{"compound": "surface reaction Mo(OH)Cl4(ads) + H(ads) → MoCl4(ads) + H2O(ads) on Mo(110)", "method": "harmonic transition-state theory on optB88-vdW//rev-vdW-DF2", "remark": "the same calculation in rev-vdW-DF2 missed its lab check on barriers; only an estimate, as no saddle converged", "log10 of the forward rate constant in s⁻¹ (200 °C, per site at unit coverages)": 5.4, "log10 of the forward rate constant in s⁻¹ (300 °C, per site at unit coverages)": 7.0, "log10 of the forward rate constant in s⁻¹ (400 °C, per site at unit coverages)": 8.1, "log10 of the backward rate constant in s⁻¹ (300 °C, per site at unit coverages)": 9.8}
{"compound": "reaction CH2OH* → CH2* + OH* on Si-terminated PtSi(011) (axes b < a < c)", "method": "harmonic transition-state theory on optB88-vdW//rev-vdW-DF2", "remark": "the same calculation in rev-vdW-DF2 missed its lab check on barriers", "log10 of the forward rate constant in s⁻¹ (200 °C)": 6.3, "log10 of the forward rate constant in s⁻¹ (300 °C)": 7.4, "log10 of the forward rate constant in s⁻¹ (400 °C)": 8.1, "log10 of the backward rate constant in s⁻¹ (300 °C, per site at unit coverages)": -2.2}
{"compound": "the reaction Ti(NH3)Cl2* → Ti(NH2)Cl2* + H* on N/Ti-terminated TiN(100)", "method": "harmonic transition-state theory on optB88-vdW//rev-vdW-DF2", "remark": "the same calculation in rev-vdW-DF2 missed its lab check on barriers", "log10 of the forward rate constant in s⁻¹ (200 °C)": 5.8, "log10 of the forward rate constant in s⁻¹ (300 °C)": 6.8, "log10 of the forward rate constant in s⁻¹ (400 °C)": 7.6, "log10 of the backward rate constant in s⁻¹ (300 °C, per site at unit coverages)": 2.4}
{"compound": "the reaction SiH2F* → SiHF* + H* on Ir(111)", "method": "harmonic transition-state theory on r²SCAN+rVV10//rev-vdW-DF2", "remark": "the same calculation in rev-vdW-DF2 missed its lab check on barriers; the saddle is mainly another motion than the bond's breaking", "log10 of the forward rate constant in s⁻¹ (200 °C)": 12.1, "log10 of the forward rate constant in s⁻¹ (300 °C)": 12.1, "log10 of the forward rate constant in s⁻¹ (400 °C)": 12.1, "log10 of the backward rate constant in s⁻¹ (300 °C, per site at unit coverages)": 1.3}
{"compound": "reaction RuO(Cp)* → Ru(Cp)* + O* on Ru(10-11)", "method": "harmonic transition-state theory on RPBE//rev-vdW-DF2", "log10 of the forward rate constant in s⁻¹ (200 °C)": 11.4, "log10 of the forward rate constant in s⁻¹ (300 °C)": 11.6, "log10 of the forward rate constant in s⁻¹ (400 °C)": 11.8, "log10 of the backward rate constant in s⁻¹ (300 °C, per site at unit coverages)": 5.7}
{"compound": "the reaction CH3CH(CH3)NCH(O)CHNCH(CH3)CH3* → iPr-dad* + O* on Ni(111)", "system": "iPr-dad: 1,4-diisopropyl-1,4-diazabutadiene", "method": "harmonic transition-state theory on optB88-vdW//rev-vdW-DF2", "remark": "the same calculation in rev-vdW-DF2 missed its lab check on barriers", "log10 of the forward rate constant in s⁻¹ (200 °C)": 7.8, "log10 of the forward rate constant in s⁻¹ (300 °C)": 8.7, "log10 of the forward rate constant in s⁻¹ (400 °C)": 9.4, "log10 of the backward rate constant in s⁻¹ (300 °C, per site at unit coverages)": 0.2}
{"compound": "scission of surface-bound CH3OH into surface-bound CH3 and OH on Rh(111)", "method": "harmonic transition-state theory on RPBE//rev-vdW-DF2", "log10 of the forward rate constant in s⁻¹ (200 °C)": -7.5, "log10 of the forward rate constant in s⁻¹ (300 °C)": -3.9, "log10 of the forward rate constant in s⁻¹ (400 °C)": -1.4, "log10 of the backward rate constant in s⁻¹ (300 °C, per site at unit coverages)": -2.5, "log10 of the reaction probability per collision from the gas (300 °C)": -20.1}
{"compound": "step AlF* + H* ⟶ HF* + Al* on the mixed Al/Rh-terminated RhAl(110) slab", "method": "harmonic transition-state theory on r²SCAN+rVV10//rev-vdW-DF2", "remark": "the same calculation in rev-vdW-DF2 missed its lab check on barriers; no saddle was found on the path", "log10 of the forward rate constant in s⁻¹ (200 °C, per site at unit coverages)": -15.8, "log10 of the forward rate constant in s⁻¹ (300 °C, per site at unit coverages)": -10.4, "log10 of the forward rate constant in s⁻¹ (400 °C, per site at unit coverages)": -6.6}
{"compound": "the reaction CH3NCNCH3* → CH3NCNCH2* + H* on Si-terminated CoSi2(111)", "method": "harmonic transition-state theory on rev-vdW-DF2", "remark": "this method missed its lab check on barriers", "log10 of the forward rate constant in s⁻¹ (200 °C)": -2.2, "log10 of the forward rate constant in s⁻¹ (300 °C)": 0.5, "log10 of the forward rate constant in s⁻¹ (400 °C)": 2.3, "log10 of the backward rate constant in s⁻¹ (300 °C, per site at unit coverages)": 7.1, "log10 of the reaction probability per collision from the gas (300 °C)": 0.0}
{"compound": "the reaction Ni(CH2CHCH2)* → Ni* + CH2CHCH2* on Ni-terminated δ-Ni2Si(100) (axes b < a < c)", "method": "harmonic transition-state theory on optB88-vdW//rev-vdW-DF2", "remark": "the same calculation in rev-vdW-DF2 missed its lab check on barriers; the saddle has no imaginary mode on a rigid slab", "log10 of the forward rate constant in s⁻¹ (200 °C)": 10.9, "log10 of the forward rate constant in s⁻¹ (300 °C)": 11.3, "log10 of the forward rate constant in s⁻¹ (400 °C)": 11.5, "log10 of the backward rate constant in s⁻¹ (300 °C, per site at unit coverages)": 10.4}
{"compound": "formation of 2 CH3* from C2H6* on the Ru/Si termination of CsCl-type RuSi(110)", "method": "harmonic transition-state theory on r²SCAN+rVV10//rev-vdW-DF2", "remark": "the same calculation in rev-vdW-DF2 missed its lab check on barriers", "log10 of the forward rate constant in s⁻¹ (200 °C)": -16.6, "log10 of the forward rate constant in s⁻¹ (300 °C)": -11.8, "log10 of the forward rate constant in s⁻¹ (400 °C)": -8.4, "log10 of the backward rate constant in s⁻¹ (300 °C, per site at unit coverages)": -5.3, "log10 of the reaction probability per collision from the gas (300 °C)": -23.5}
{"compound": "TiSi(210) surface step from NH3* + I* to NH2* + HI* (reaction on the Si-terminated slab, bulk cell b < c < a)", "method": "harmonic transition-state theory on optB88-vdW//rev-vdW-DF2", "remark": "the same calculation in rev-vdW-DF2 missed its lab check on barriers; a lower minimum lies just before the saddle", "log10 of the forward rate constant in s⁻¹ (200 °C, per site at unit coverages)": -3.0, "log10 of the forward rate constant in s⁻¹ (300 °C, per site at unit coverages)": -0.2, "log10 of the forward rate constant in s⁻¹ (400 °C, per site at unit coverages)": 1.8}